Calculated properties

GdNiIn [#189] was studied in r2SCAN, where its theoretical energy gap equals 0.00 eV.
Within HSE06+D3, ZnThN2 [P3m1] is found to have a theoretical energy gap of 2.71 eV.
InSI (indium sulfide iodide) [#14] was studied in HSE06, where its theoretical energy gap equals 2.90 eV.
SrAgSF [#67] was studied in HSE06, where its theoretical energy gap equals 2.81 eV.
Within r2SCAN, ZrGa2 [#65] is found to have a theoretical energy gap of 0.00 eV.
Na2CrTiN4 [#82] was studied in r2SCAN, where its theoretical energy gap equals 1.46 eV.
Within HSE06, BaAg2S2 [#164] is found to have a theoretical energy gap of 1.96 eV.
Within r2SCAN, Na2LiAu3 [#194] is found to have a theoretical energy gap of 0.00 eV.
Na3TlI4 [Cmmm] was studied in HSE06, where its theoretical energy gap equals 3.85 eV.
Zr2Co2In [#127] was studied in r2SCAN, where its theoretical energy gap equals 0.00 eV.
SrNi2Si2 [#139] was studied in r2SCAN, where its theoretical energy gap equals 0.00 eV.
ZrNF (zirconium nitride fluoride) [#129] was studied in HSE06, where its theoretical energy gap equals 3.31 eV.
Ba2CdAs2 [#72] was studied in HSE06, where its theoretical energy gap equals 1.26 eV.
olivine-type Mg2SnSe4 was studied in HSE06, where its theoretical energy gap equals 2.37 eV.
Within HSE06, SnTe3O8 [Ia-3] is found to have a theoretical energy gap of 4.65 eV.
Within HSE06, KBa3(N3)Te3 [#10] is found to have a theoretical energy gap of 2.45 eV.